Sn2CdMgP2As2 (space group P1), -1.5% uniaxial strain along [100] by DFT (r2SCAN) (remark: without LO-TO splitting) → maximum zone-center phonon frequency (no LO-TO splitting) 357 1/cm
Al3Ru5 (space group P-6m2) by DFT (PBEsol) (remark: without LO-TO splitting) → maximum zone-center phonon frequency (no LO-TO splitting) 360 1/cm
Ag2ZnSiS2Se2 (space group Fmm2), on the lattice of Ag2CdSiS2Se2 by DFT (PBEsol) (remark: without LO-TO splitting) → maximum zone-center phonon frequency (no LO-TO splitting) 424 1/cm
TiSn3S3Se5 (space group P3m1) by rVV10 (remark: without LO-TO splitting) → maximum zone-center phonon frequency (no LO-TO splitting) 305 1/cm
Ca2H3Br (space group P-3m1) by SOGGA (remark: without LO-TO splitting) → maximum zone-center phonon frequency (no LO-TO splitting) 1065 1/cm
La2Si2O7 (space group C2/m) by r2SCAN+D3(BJ)-ATM (remark: without LO-TO splitting) → maximum zone-center phonon frequency (no LO-TO splitting) 1025 1/cm
β-Sn (space group I4_1/amd), +0.5% uniaxial strain along [001] by LDA+SOC (remark: without LO-TO splitting) → maximum zone-center phonon frequency (no LO-TO splitting) 135 1/cm; vs experiment: unstrained Sn (β-Sn, I41/amd): highest zone-centre phonon 132.5 cm⁻¹ (Γ5 mode, neutron scattering)
MoAs2 (space group C2/m), -1.6% biaxial strain in the (001) plane by PET-MAD-S 1.6 (machine-learned potential) (remark: without LO-TO splitting) → maximum zone-center phonon frequency (no LO-TO splitting) 284 1/cm
ScCsTe2 (space group P6_3/mmc) by DFT (r2SCAN) (remark: without LO-TO splitting) → maximum zone-center phonon frequency (no LO-TO splitting) 244 1/cm
Ta3Fe (space group P4/mmm) by EAM (force field) (remark: doubtful: it relaxed to a cell whose proportions differ from the given one's by over 8%; without LO-TO splitting) → maximum zone-center phonon frequency (no LO-TO splitting) 201 1/cm
Al2In2NP3 (space group Pmm2), -3% uniaxial strain along [010] by GFN1-xTB (tight binding) (remark: without LO-TO splitting) → maximum zone-center phonon frequency (no LO-TO splitting) 469 1/cm
HgAg2GeS4 (space group I-4) by MACE-MPA-0 (machine-learned potential) (remark: without LO-TO splitting) → maximum zone-center phonon frequency (no LO-TO splitting) 327 1/cm
CdBaB2O5 (space group C2), on the lattice of BaMgB2O5 by DFT (PBEsol) (remark: without LO-TO splitting) → maximum zone-center phonon frequency (no LO-TO splitting) 1324 1/cm
Rh2ZrSc (space group Fm-3m) by DFT (PBEsol) (remark: without LO-TO splitting) → maximum zone-center phonon frequency (no LO-TO splitting) 245 1/cm
CaO2 (space group Immm) by vdW-DF2 (remark: without LO-TO splitting) → maximum zone-center phonon frequency (no LO-TO splitting) 777 1/cm
Zn2HgMg2Se5 (space group I-4m2), at 1 GPa by DFT (r2SCAN) (remark: without LO-TO splitting) → maximum zone-center phonon frequency (no LO-TO splitting) 341 1/cm
CuAu3 (space group I4/mmm), +2.4% biaxial strain in the (100) plane by DFT (r2SCAN) (remark: without LO-TO splitting) → maximum zone-center phonon frequency (no LO-TO splitting) 151 1/cm
ScRhPdCd (space group F-43m) by DFT (LDA) (remark: without LO-TO splitting) → maximum zone-center phonon frequency (no LO-TO splitting) 219 1/cm
Ca2Co3Au (space group R-3m) by DFT (r2SCAN) (remark: without LO-TO splitting) → maximum zone-center phonon frequency (no LO-TO splitting) 235 1/cm
Zn2Mg3Se2Te3 (space group R3m), +3% biaxial strain in the (10-10) plane by DFT (r2SCAN) (remark: without LO-TO splitting) → maximum zone-center phonon frequency (no LO-TO splitting) 304 1/cm
Tl2KCsO2 (space group Cm) by DFT (PBEsol) (remark: without LO-TO splitting) → maximum zone-center phonon frequency (no LO-TO splitting) 357 1/cm
InAsS (space group P21/m), +0.8% uniaxial strain along [100] by BEEF-vdW (remark: without LO-TO splitting) → maximum zone-center phonon frequency (no LO-TO splitting) 277 1/cm
In2Ga3AlP6 (space group P3m1) by GFN1-xTB (tight binding) (remark: without LO-TO splitting) → maximum zone-center phonon frequency (no LO-TO splitting) 398 1/cm
Al3CuRu2 (space group Cmmm) by DFT (LDA) (remark: without LO-TO splitting) → maximum zone-center phonon frequency (no LO-TO splitting) 406 1/cm